First-principles data

| crystal | symmetry | case | functional | theoretical band gap [eV] |
|---|---|---|---|---|
| rhombohedral GaInNAs | R3m | - | HISS | 0.00 |
| orthorhombic Al₂CuPtRu₂(100) | Cmmm | 8.3 Å thick | HSE06 | 0.00 |
| Cs2IrOCl5 | Cmcm | - | HISS | 3.53 |
| tetragonal AgPtY₂(110) | P4/mmm | 5.0 Å thick | HSEsol | 0.00 |
| orthorhombic CrZrHf₂N₄ | Pmmm | - | r²SCAN | 0.00 |
| orthorhombic Mo₂WTa(100) | Immm | 11.1 Å thick | HSE06 | 0.00 |
| BaPbCu2Te4 | Imma | - | HSE06 | 0.00 |
| tetragonal TiY₈(100) | I4/mmm | 10.4 Å thick | r²SCAN | 0.00 |